First-principles data

[PBEsol] ZnO (No. 216), ε_[001] = -1%, uniaxial: aggregate shear-wave velocity VS = 2.595 km/s, Debye temperature (elastic) = 383.5 K [lab value: unstrained ZnO (P63mc): transverse speed of sound 2945 m/s (single crystal, thickness shear mode); unstrained ZnO (wurtzite, P63mc): Debye temperature 416 K (extrapolated to 0 K)]